Relaxed structures from a DFT study of Fe on Ge's site at the Lomer edge dislocation in Ge (Fd-3m)

They can include metastable forms and reference structures, such as a clean host or a free molecule. Learned potentials proposed many of the starting structures, and made any amorphous part.

The defect in the dipole's cell (FeGe559, charge -2, net moment 2.3 μB), relaxed in r2SCAN:
560
Lattice="19.962 -20.1924 -2.0262 19.9653 20.1924 1.9898 0 0 16.0607" pbc="T T T"
Ge 20.056 -18.034 -0.018
Ge 22.155 -16.582 -0.021
Ge 18.179 -16.545 -0.017
Ge 20.495 -12.261 -0.018
Ge 24.505 -12.262 -0.023
Ge 16.59 -12.205 -0.014
Ge 12.66 -12.082 -0.011
Ge 10.641 -10.765 -0.009
Ge 14.665 -10.757 -0.012
Ge 18.563 -10.784 -0.015
Ge 22.503 -10.809 -0.02
Ge 26.572 -10.839 -0.026
Ge 8.64 -6.773 -0.007
Ge 12.642 -6.765 -0.011
Ge 16.532 -6.58 -0.004
Ge 20.4 -6.473 -0.016
Ge 24.435 -6.441 -0.024
Ge 28.571 -6.315 -0.033
Ge 32.661 -6.31 -0.032
Ge 10.638 -5.474 -0.009
Ge 6.775 -5.264 -0.007
Ge 14.507 -5.255 -0.01
Ge 18.372 -5.018 0
Ge 22.343 -5.018 -0.015
Ge 26.421 -4.964 -0.03
Ge 34.816 -4.959 -0.033
Ge 30.615 -4.776 -0.03
Ge 9.39 -1.306 -0.01
Ge 11.885 -1.308 -0.011
Ge 5.624 -0.822 -0.005
Ge 15.654 -0.809 -0.016
Ge 1.601 -0.749 -0.002
Ge 19.699 -0.737 -0.03
Ge 23.721 -0.703 0.001
Ge 37.499 -0.695 -0.037
Ge 27.832 -0.556 -0.021
Ge 33.397 -0.553 -0.031
Ge 19.685 -19.439 1.989
Ge 22.341 -15.15 1.988
Ge 18.364 -15.127 1.991
Ge 20.4 -13.69 1.989
Ge 24.427 -13.728 1.984
Ge 16.522 -13.579 1.993
Ge 10.642 -9.426 1.998
Ge 14.667 -9.412 1.995
Ge 18.565 -9.386 1.992
Ge 22.505 -9.354 1.986
Ge 26.574 -9.336 1.982
Ge 30.61 -9.336 1.978
Ge 8.623 -8.108 2
Ge 12.655 -8.098 1.996
Ge 16.593 -7.963 1.996
Ge 20.492 -7.904 1.991
Ge 24.507 -7.907 1.986
Ge 28.59 -7.825 1.98
Ge 10.641 -4.17 1.998
Ge 6.861 -3.9 2
Ge 14.426 -3.89 1.996
Ge 18.206 -3.574 2.01
Ge 22.185 -3.568 1.984
Ge 26.298 -3.509 1.971
Ge 34.954 -3.498 1.975
Ge 30.619 -3.24 1.976
Ge 8.866 -2.597 1.998
Ge 12.415 -2.595 1.998
Ge 5.177 -2.218 2.002
Ge 16.101 -2.198 1.997
Ge 20.1 -2.075 2.017
Ge 24.133 -2.115 2.014
Ge 37.146 -2.111 1.97
Ge 28.26 -1.976 1.982
Ge 32.985 -1.97 1.976
Ge 8.266 1.974 2
Ge 13 1.977 1.993
Ge 4.105 2.115 2.006
Ge 17.161 2.135 1.99
Ge 25.148 2.185 2.012
Ge 36.072 2.223 1.975
Ge 28.833 2.597 1.983
Ge 32.385 2.604 1.978
Ge 10.633 3.243 1.996
Ge 6.296 3.503 2.002
Ge 14.967 3.503 1.989
Ge 23.013 3.531 2.029
Ge 19.08 3.617 1.968
Ge 26.816 3.885 1.988
Ge 34.39 3.906 1.975
Ge 30.607 4.173 1.98
Ge 8.62 7.831 1.999
Ge 12.665 7.827 1.995
Ge 16.741 7.918 1.992
Ge 20.759 7.906 1.993
Ge 24.656 7.961 1.991
Ge 28.593 8.1 1.983
Ge 10.644 9.338 1.996
Ge 14.675 9.345 1.994
Ge 18.749 9.359 1.991
Ge 22.687 9.388 1.987
Ge 26.581 9.413 1.986
Ge 24.728 13.583 1.985
Ge 16.824 13.733 1.993
Ge 20.851 13.693 1.988
Ge 22.887 15.13 1.986
Ge 18.91 15.154 1.989
Ge 21.07 2.058 2.053
Ge 20.056 -18.035 3.997
Ge 22.155 -16.583 3.994
Ge 18.179 -16.545 3.998
Ge 20.495 -12.261 3.997
Ge 24.505 -12.262 3.992
Ge 16.59 -12.205 4
Ge 12.66 -12.083 4.002
Ge 10.641 -10.765 4.004
Ge 14.665 -10.757 4.001
Ge 18.563 -10.784 3.998
Ge 22.503 -10.809 3.994
Ge 26.572 -10.839 3.989
Ge 8.64 -6.773 4.007
Ge 12.642 -6.765 4.003
Ge 16.53 -6.582 4
Ge 20.405 -6.469 3.995
Ge 24.434 -6.436 3.991
Ge 28.568 -6.31 3.989
Ge 32.661 -6.309 3.985
Ge 10.638 -5.474 4.005
Ge 6.775 -5.264 4.007
Ge 14.507 -5.255 4.002
Ge 18.37 -5.024 3.996
Ge 22.344 -5.008 3.993
Ge 26.42 -4.955 3.991
Ge 34.816 -4.959 3.982
Ge 30.615 -4.773 3.987
Ge 9.39 -1.307 4.005
Ge 11.884 -1.305 4.005
Ge 5.624 -0.822 4.01
Ge 15.653 -0.795 3.998
Ge 1.602 -0.749 4.013
Ge 23.675 -0.723 3.993
Ge 37.5 -0.696 3.978
Ge 27.855 -0.565 3.991
Ge 33.398 -0.554 3.984
Ge 19.79 -0.542 3.981
Ge 7.853 0.559 4.008
Ge 13.415 0.565 4.001
Ge 3.752 0.7 4.014
Ge 17.529 0.726 3.995
Ge 25.603 0.742 3.995
Fe 21.726 0.785 3.994
Ge 35.627 0.825 3.982
Ge 29.377 1.306 3.987
Ge 31.866 1.316 3.987
Ge 10.638 4.779 4.005
Ge 6.435 4.964 4.01
Ge 14.842 4.961 4.001
Ge 18.901 5.026 3.999
Ge 22.879 5.01 3.999
Ge 26.741 5.256 3.99
Ge 34.476 5.268 3.984
Ge 30.61 5.477 3.987
Ge 8.59 6.315 4.007
Ge 12.687 6.312 4.003
Ge 16.818 6.452 4
Ge 20.852 6.47 3.997
Ge 24.713 6.576 3.992
Ge 28.605 6.766 3.989
Ge 32.609 6.775 3.985
Ge 14.678 10.846 4.002
Ge 18.748 10.813 3.998
Ge 22.688 10.787 3.993
Ge 26.584 10.759 3.991
Ge 24.66 12.208 3.992
Ge 16.747 12.267 4
Ge 20.756 12.265 3.995
Ge 12.669 12.367 4.003
Ge 23.071 16.549 3.994
Ge 19.096 16.587 3.998
Ge 21.195 18.039 3.995
Ge 21.078 2.067 5.932
Ge 19.684 -19.44 6.004
Ge 22.341 -15.15 6.003
Ge 18.364 -15.127 6.006
Ge 20.4 -13.69 6.004
Ge 24.427 -13.728 5.999
Ge 16.523 -13.578 6.008
Ge 10.642 -9.426 6.011
Ge 14.667 -9.412 6.006
Ge 18.565 -9.386 6.005
Ge 22.505 -9.354 6.001
Ge 26.575 -9.336 5.997
Ge 30.61 -9.335 5.995
Ge 8.623 -8.108 6.013
Ge 12.655 -8.099 6.009
Ge 16.593 -7.963 6.003
Ge 20.492 -7.903 6
Ge 24.507 -7.906 5.997
Ge 28.59 -7.824 5.997
Ge 10.64 -4.171 6.013
Ge 6.861 -3.901 6.015
Ge 14.426 -3.89 6.008
Ge 18.21 -3.565 5.975
Ge 22.186 -3.566 5.999
Ge 26.299 -3.508 6.011
Ge 34.955 -3.498 5.99
Ge 30.62 -3.239 5.998
Ge 8.866 -2.597 6.013
Ge 12.414 -2.596 6.012
Ge 5.178 -2.219 6.017
Ge 16.1 -2.197 6
Ge 20.109 -2.062 5.964
Ge 24.135 -2.114 5.973
Ge 37.146 -2.111 5.986
Ge 28.261 -1.976 5.999
Ge 32.986 -1.97 5.991
Ge 8.266 1.974 6.016
Ge 13.002 1.978 6.01
Ge 4.106 2.115 6.022
Ge 17.166 2.136 6.002
Ge 25.145 2.187 5.975
Ge 36.072 2.223 5.99
Ge 28.832 2.597 5.991
Ge 32.385 2.604 5.995
Ge 10.634 3.244 6.013
Ge 6.297 3.503 6.017
Ge 14.969 3.503 6.013
Ge 23.014 3.542 5.979
Ge 19.086 3.619 6.03
Ge 26.815 3.885 5.991
Ge 34.39 3.906 5.993
Ge 30.606 4.173 5.994
Ge 8.62 7.832 6.015
Ge 12.665 7.827 6.011
Ge 16.741 7.919 6.007
Ge 20.759 7.906 6
Ge 24.656 7.961 5.994
Ge 28.593 8.1 5.995
Ge 10.644 9.338 6.013
Ge 14.676 9.345 6.01
Ge 18.749 9.36 6.006
Ge 22.687 9.388 6
Ge 26.581 9.413 5.997
Ge 24.728 13.583 5.999
Ge 16.824 13.733 6.008
Ge 20.851 13.693 6.003
Ge 22.887 15.13 6.001
Ge 18.911 15.155 6.004
Ge 20.057 -18.034 8.012
Ge 22.156 -16.582 8.01
Ge 18.18 -16.544 8.013
Ge 20.495 -12.261 8.011
Ge 24.505 -12.262 8.007
Ge 16.591 -12.204 8.015
Ge 12.66 -12.082 8.016
Ge 10.641 -10.765 8.018
Ge 14.665 -10.757 8.013
Ge 18.563 -10.784 8.012
Ge 22.503 -10.809 8.007
Ge 26.572 -10.839 8.004
Ge 8.638 -6.777 8.023
Ge 12.641 -6.766 8.017
Ge 16.534 -6.576 8.001
Ge 20.4 -6.471 8.005
Ge 24.435 -6.44 8.005
Ge 28.57 -6.314 8.01
Ge 32.661 -6.309 8.001
Ge 10.637 -5.476 8.02
Ge 6.774 -5.266 8.023
Ge 14.507 -5.255 8.015
Ge 18.374 -5.013 7.988
Ge 22.343 -5.016 8.001
Ge 26.421 -4.964 8.011
Ge 34.817 -4.959 7.997
Ge 30.615 -4.775 8.003
Ge 9.39 -1.307 8.021
Ge 11.884 -1.308 8.021
Ge 5.624 -0.822 8.025
Ge 15.655 -0.808 8.013
Ge 1.601 -0.749 8.028
Ge 19.703 -0.733 8.015
Ge 23.72 -0.701 7.986
Ge 37.499 -0.696 7.994
Ge 27.832 -0.556 8.002
Ge 33.397 -0.554 7.999
Ge 7.853 0.558 8.023
Ge 13.418 0.56 8.016
Ge 3.752 0.7 8.029
Ge 17.534 0.706 8.003
Ge 21.57 0.787 8.003
Ge 25.596 0.817 8.001
Ge 35.626 0.826 7.997
Ge 29.365 1.312 8.001
Ge 31.858 1.311 8.001
Ge 10.639 4.78 8.021
Ge 6.436 4.964 8.025
Ge 14.842 4.964 8.018
Ge 18.894 5.049 8.023
Ge 22.88 5.009 7.985
Ge 26.741 5.254 7.997
Ge 34.476 5.269 8
Ge 30.61 5.477 8
Ge 8.59 6.315 8.023
Ge 12.687 6.313 8.021
Ge 16.81 6.463 8.023
Ge 20.857 6.477 8.009
Ge 24.715 6.577 7.994
Ge 28.605 6.766 8.001
Ge 32.609 6.776 7.999
Ge 14.678 10.847 8.018
Ge 18.748 10.814 8.012
Ge 22.688 10.787 8.006
Ge 26.584 10.759 8.003
Ge 24.66 12.209 8.006
Ge 16.747 12.268 8.015
Ge 20.757 12.265 8.01
Ge 12.669 12.368 8.019
Ge 23.071 16.548 8.009
Ge 19.096 16.587 8.013
Ge 21.195 18.038 8.01
Ge 19.684 -19.439 10.019
Ge 18.364 -15.126 10.021
Ge 22.341 -15.15 10.018
Ge 20.4 -13.689 10.019
Ge 24.427 -13.728 10.014
Ge 16.523 -13.577 10.023
Ge 10.641 -9.428 10.027
Ge 14.668 -9.41 10.017
Ge 18.563 -9.386 10.018
Ge 22.503 -9.356 10.015
Ge 26.574 -9.337 10.013
Ge 30.61 -9.336 10.012
Ge 8.62 -8.114 10.03
Ge 12.654 -8.099 10.024
Ge 16.595 -7.958 10.012
Ge 20.491 -7.904 10.014
Ge 24.506 -7.909 10.013
Ge 28.59 -7.827 10.014
Ge 10.636 -4.173 10.028
Ge 6.859 -3.901 10.03
Ge 14.418 -3.896 10.025
Ge 18.173 -3.629 10.016
Ge 22.159 -3.593 10.014
Ge 26.271 -3.492 10.011
Ge 34.952 -3.498 10.005
Ge 30.612 -3.238 10.01
Ge 8.864 -2.597 10.028
Ge 12.41 -2.599 10.027
Ge 5.176 -2.219 10.032
Ge 16.096 -2.21 10.019
Ge 20.052 -2.148 10.017
Ge 24.072 -2.102 10.006
Ge 37.145 -2.111 10.001
Ge 28.242 -1.967 10.012
Ge 32.982 -1.969 10.006
Ge 8.267 1.974 10.031
Ge 13.011 1.974 10.024
Ge 4.106 2.115 10.037
Ge 17.184 2.114 10.016
Ge 21.201 2.152 10.027
Ge 25.154 2.213 10.011
Ge 36.073 2.223 10.005
Ge 28.839 2.603 10.009
Ge 32.386 2.601 10.009
Ge 10.637 3.243 10.028
Ge 6.298 3.503 10.032
Ge 14.983 3.497 10.023
Ge 19.097 3.606 10.022
Ge 23.077 3.635 10.022
Ge 26.83 3.9 10.01
Ge 34.39 3.905 10.007
Ge 30.613 4.176 10.01
Ge 8.62 7.832 10.03
Ge 12.665 7.829 10.028
Ge 16.739 7.926 10.026
Ge 20.763 7.911 10.015
Ge 24.656 7.96 10.005
Ge 28.593 8.099 10.009
Ge 10.643 9.339 10.03
Ge 14.673 9.35 10.028
Ge 18.749 9.362 10.02
Ge 22.69 9.391 10.014
Ge 26.581 9.412 10.008
Ge 24.728 13.581 10.014
Ge 16.825 13.733 10.023
Ge 20.851 13.693 10.018
Ge 22.887 15.13 10.016
Ge 18.911 15.154 10.02
Ge 20.056 -18.034 12.027
Ge 22.156 -16.582 12.025
Ge 18.18 -16.544 12.028
Ge 20.494 -12.26 12.027
Ge 24.504 -12.262 12.022
Ge 16.59 -12.202 12.03
Ge 12.663 -12.077 12.033
Ge 10.642 -10.764 12.037
Ge 18.562 -10.781 12.028
Ge 22.502 -10.808 12.024
Ge 26.571 -10.84 12.019
Ge 14.669 -10.749 12.031
Ge 8.636 -6.777 12.037
Ge 12.638 -6.767 12.033
Ge 16.519 -6.6 12.029
Ge 20.397 -6.481 12.025
Ge 24.432 -6.444 12.021
Ge 28.561 -6.307 12.019
Ge 32.658 -6.308 12.016
Ge 10.634 -5.477 12.035
Ge 6.774 -5.265 12.038
Ge 14.504 -5.259 12.032
Ge 18.355 -5.05 12.025
Ge 22.339 -5.025 12.023
Ge 26.405 -4.951 12.021
Ge 34.815 -4.959 12.012
Ge 30.61 -4.773 12.017
Ge 9.39 -1.307 12.036
Ge 11.884 -1.308 12.035
Ge 5.624 -0.822 12.04
Ge 15.652 -0.816 12.029
Ge 1.601 -0.749 12.044
Ge 19.689 -0.743 12.024
Ge 23.728 -0.696 12.024
Ge 37.499 -0.696 12.009
Ge 27.831 -0.554 12.021
Ge 33.397 -0.554 12.014
Ge 7.852 0.558 12.038
Ge 13.42 0.558 12.031
Ge 3.751 0.7 12.044
Ge 17.529 0.699 12.026
Ge 21.571 0.75 12.025
Ge 25.601 0.824 12.023
Ge 35.626 0.826 12.012
Ge 29.365 1.314 12.017
Ge 31.859 1.312 12.017
Ge 10.641 4.779 12.035
Ge 6.436 4.964 12.04
Ge 14.849 4.957 12.031
Ge 18.91 5.037 12.028
Ge 22.897 5.055 12.028
Ge 26.746 5.261 12.02
Ge 34.477 5.269 12.015
Ge 30.615 5.48 12.018
Ge 8.591 6.315 12.037
Ge 12.691 6.31 12.033
Ge 16.818 6.456 12.03
Ge 20.856 6.488 12.028
Ge 24.733 6.604 12.024
Ge 28.611 6.77 12.02
Ge 32.613 6.78 12.016
Ge 26.579 10.749 12.023
Ge 18.75 10.813 12.029
Ge 22.69 10.786 12.024
Ge 14.676 10.852 12.033
Ge 24.661 12.207 12.022
Ge 16.748 12.267 12.031
Ge 20.758 12.264 12.026
Ge 12.667 12.37 12.034
Ge 23.07 16.548 12.024
Ge 19.095 16.587 12.028
Ge 21.194 18.038 12.025
Ge 19.684 -19.439 14.034
Ge 18.363 -15.126 14.037
Ge 22.34 -15.15 14.033
Ge 20.4 -13.689 14.034
Ge 24.427 -13.727 14.029
Ge 16.523 -13.576 14.038
Ge 10.643 -9.425 14.044
Ge 14.668 -9.41 14.043
Ge 18.563 -9.386 14.039
Ge 22.503 -9.356 14.033
Ge 26.575 -9.337 14.027
Ge 30.611 -9.338 14.022
Ge 8.623 -8.108 14.047
Ge 12.655 -8.098 14.042
Ge 16.594 -7.96 14.046
Ge 20.491 -7.905 14.037
Ge 24.506 -7.91 14.031
Ge 28.591 -7.827 14.023
Ge 10.636 -4.173 14.043
Ge 6.859 -3.901 14.045
Ge 14.418 -3.896 14.041
Ge 18.173 -3.631 14.034
Ge 22.159 -3.594 14.031
Ge 26.271 -3.493 14.03
Ge 34.952 -3.498 14.021
Ge 30.612 -3.238 14.025
Ge 8.864 -2.596 14.044
Ge 12.41 -2.599 14.042
Ge 5.176 -2.219 14.048
Ge 16.096 -2.211 14.039
Ge 20.051 -2.15 14.03
Ge 24.072 -2.102 14.041
Ge 37.145 -2.111 14.016
Ge 28.242 -1.967 14.03
Ge 32.982 -1.969 14.022
Ge 8.267 1.974 14.046
Ge 13.01 1.974 14.039
Ge 17.183 2.114 14.036
Ge 21.2 2.151 14.023
Ge 25.154 2.212 14.037
Ge 36.073 2.223 14.02
Ge 28.839 2.603 14.026
Ge 32.386 2.601 14.025
Ge 10.637 3.243 14.042
Ge 6.297 3.503 14.047
Ge 14.982 3.497 14.039
Ge 19.096 3.605 14.034
Ge 23.077 3.633 14.036
Ge 26.83 3.9 14.029
Ge 34.39 3.905 14.023
Ge 30.613 4.176 14.025
Ge 8.62 7.831 14.044
Ge 12.666 7.827 14.04
Ge 16.739 7.925 14.034
Ge 20.763 7.909 14.039
Ge 24.654 7.957 14.045
Ge 28.594 8.099 14.029
Ge 10.645 9.335 14.042
Ge 14.674 9.349 14.037
Ge 18.75 9.361 14.038
Ge 22.69 9.39 14.034
Ge 26.58 9.41 14.038
Ge 24.728 13.581 14.03
Ge 16.823 13.733 14.038
Ge 20.85 13.693 14.034
Ge 22.886 15.13 14.031
Ge 18.91 15.154 14.035
Ge 4.106 2.115 14.052
Ge 13.418 0.56 16.047
Ge 17.532 0.705 16.049
Ge 21.568 0.781 16.044
Ge 25.596 0.816 16.047
Ge 35.626 0.826 16.027
Ge 29.365 1.312 16.034
Ge 31.859 1.312 16.033
Ge 10.638 4.779 16.05
Ge 14.841 4.963 16.044
Ge 18.895 5.048 16.033
Ge 26.741 5.253 16.043
Ge 34.476 5.271 16.029
Ge 30.611 5.478 16.033
Ge 12.686 6.312 16.046
Ge 16.81 6.462 16.039
Ge 20.857 6.475 16.048
Ge 28.605 6.766 16.037
Ge 32.61 6.779 16.03
Ge 14.678 10.847 16.047
Ge 18.748 10.814 16.045
Ge 22.689 10.787 16.042
Ge 26.584 10.759 16.041
Ge 24.66 12.209 16.038
Ge 16.747 12.267 16.045
Ge 20.757 12.265 16.041
Ge 12.669 12.366 16.048
Ge 23.07 16.548 16.039
Ge 19.095 16.587 16.043
Ge 21.194 18.039 16.04
Ge 7.852 0.559 16.053
Ge 3.751 0.7 16.059
Ge 6.435 4.964 16.055
Ge 22.876 5 16.075
Ge 8.589 6.315 16.052
Ge 24.712 6.572 16.056
